Calculated properties

Within PBE, Hf2ZrSnO8 [Cmmm] is found to have an effective mass of electrons of 0.60 m_e.
cubic Na$_4$Br$_3$Cl [Pm$\bar{3}$m] (+2% (001) biaxial strain) was studied in LDA, where its effective mass of electrons equals 0.31 m_e.
Within PBE, SnWO5 [Pmc21] (+1.6% biaxial strain in the (100) plane, other dimensions held) is found to have an effective mass of electrons of 0.87 m_e.
Within PBE, tetragonal Sr$_2$HfSnO$_6$ [I4/m] (uniaxial [110] strain of -1%) is found to have an effective mass of electrons of 0.38 m_e.